Q: What does HSE give for zavaritskite (BiOF) (space group P4/nmm)?
A: The computed E_gap is 4.51 eV.
In the lab, it shows a band gap of 3.6 eV (matlockite (PbFCl) type).

Task: estimate the r²SCAN+U result for K4FeO4 (space group P-1).
Answer: maximum integrated spin magnetization within an atomic sphere 3.06 μB

Task: estimate the r²SCAN+rVV10 result for Eu(SH)Br (space group P6_3mc).
Answer: mean Eu Bader volume 21.6 Å³, mean H Bader volume 6.6 Å³, mean S Bader volume 33.1 Å³ and mean Br Bader volume 41.0 Å³

Task: estimate the r²SCAN result for Hf2Au2Al (space group Cmmm).
Answer: Drude plasma energy ħΩ_p 4.30 eV, rms Fermi velocity ⟨v_F²⟩^(1/2) 4.75 ×10⁵ m/s, figure of merit ρ_0λ 13.6 ×10⁻¹⁶ Ω m², minimum unscreened plasma frequency 3.16 eV, ω_p,max 5.50 eV and ρ_0λ along the best axis 9.02 ×10⁻¹⁶ Ω m²